Within r2SCAN on HSE06 geometries, the H interstitial neighboring a substitutional Mn impurity at the Ga site in GaN (gallium(III) nitride) (charge +1, spin 2, about Cs symmetry, nucleus: Ga with 4 N at 1.93 to 1.95 Å, 3.32 Å from the atom with the most spin, mean of 2 alike) (remark: the isotropic part lacks core polarization; in a test radical the isotropic part was over 25% off the all-electron value) is found to have an isotropic ⁶⁹Ga hyperfine coupling a of 21.1 MHz and an axial ⁶⁹Ga hyperfine coupling b (A∥ = a + 2b) of 1.32 MHz. C on As's site next to a vacancy of As in zinc-blende GaAs (space group F-43m) (charge +1, spin 1/2, about Cs symmetry, nucleus: Ga with 3 As at 2.44 to 2.45 Å, with the most spin) was studied in r2SCAN on HSE06 geometries (remark: this charge is never the stable one; the isotropic part lacks core polarization; in a test radical the isotropic part was over 25% off the all-electron value), where its isotropic ⁶⁹Ga hyperfine coupling a equals 618 MHz and its axial ⁶⁹Ga hyperfine coupling b (A∥ = a + 2b) equals 66.5 MHz. Within PBEsol on HSE06 geometries, Li on Ga's site next to N on O's site in β-Ga2O3 (space group C2/m) (charge +1, spin 1, on the Ga site with 4 O at a mean 1.84 Å and the O site with 3 Ga at a mean 1.91 Å, about C1 symmetry, nucleus: Ga with 4 O at 1.83 to 1.85 Å, 3.99 Å from the atom with the most spin) (remark: the isotropic part lacks core polarization) is found to have an isotropic ⁶⁹Ga hyperfine coupling a of 8.90 MHz and an axial ⁶⁹Ga hyperfine coupling b (A∥ = a + 2b) of 0.91 MHz. Within DD-PBE0 on HSE06 geometries, a substitutional Te impurity at the P site neighboring a substitutional O impurity at the P site in GaP (gallium(III) phosphide) (charge +1, spin 1/2, about C1 symmetry, nucleus: Ga with 3 P at 2.36 to 2.37 Å, with the most spin) (remark: this charge is never the stable one; the isotropic part lacks core polarization) is found to have an isotropic ⁶⁹Ga hyperfine coupling a of 1453 MHz and an axial ⁶⁹Ga hyperfine coupling b (A∥ = a + 2b) of 74.3 MHz.